First-principles data

Calculations on InN(11-20) with a KMgF3(110) overlayer, coincidence cell 2 with r²SCAN+rVV10 with HSE06 band edges yield a valence-band edge of KMgF3 above that of InN of -4.67 eV and a conduction-band edge of KMgF3 above that of InN of 4.44 eV.
Calculations on MnO2(100) with a PbSe(100) overlayer with r²SCAN+rVV10 with HSE06 band edges yield a valence-band edge of PbSe above that of MnO2 of 1.76 eV and a conduction-band edge of PbSe above that of MnO2 of 0.301 eV.